Simulation summary

Zr2WN3 in Immm by MACE-MPA-0 (machine-learned potential) (remark: without LO-TO splitting) => ω_max(Γ) 445 cm^-1
Pb₂CdSe₂Te in P3̄m1 by PET-MAD-S 1.6 (machine-learned potential) (remark: without LO-TO splitting) => ω_max(Γ) 147 cm^-1
Na₂InBiCl₆ (sodium indium bismuth chloride) in R3 by r2SCAN (remark: without LO-TO splitting) => ω_max(Γ) 248 cm^-1
Lu₂Zr₂Se₇ (lutetium zirconium selenide) in Fd3̄m by SevenNet-l3i5 (machine-learned potential) (remark: without LO-TO splitting) => ω_max(Γ) 245 cm^-1
intermetallic TaPd in P4/nmm, +1.6% strain applied along the [100] axis by HISS (remark: without LO-TO splitting) => ω_max(Γ) 210 cm^-1
BaAl₂PbO₆ (barium aluminum lead oxide) in R3̄ by HISS (remark: without LO-TO splitting) => ω_max(Γ) 633 cm^-1
L12 Pt3In in Pm-3m, +1.5% uniaxial strain along [111] by PET-OMAD-S (machine-learned potential) (remark: without LO-TO splitting) => ω_max(Γ) 184 cm^-1
intermetallic AuPd₂In in P4/mmm by PET-OMAD-S (machine-learned potential) (remark: without LO-TO splitting) => ω_max(Γ) 185 cm^-1
KNa2Au3SbP in R3m, -0.8% biaxial strain in the (0001) plane by PET-OMat-S (machine-learned potential) (remark: without LO-TO splitting) => ω_max(Γ) 317 cm^-1
Ba₂TlTaO₆ (barium thallium tantalum oxide) in Fm3̄m, +1.6% strain along the [001] axis, no transverse cell relaxation by r2SCAN (remark: without LO-TO splitting) => ω_max(Γ) 790 cm^-1
InGa₃PSb₃ in P3m1, +2% strain applied along the [0001] axis by PBEsol (remark: without LO-TO splitting) => ω_max(Γ) 321 cm^-1
zinc metaborate (ZnB₂O₄) in C2/c by PBEsol (remark: without LO-TO splitting) => ω_max(Γ) 1121 cm^-1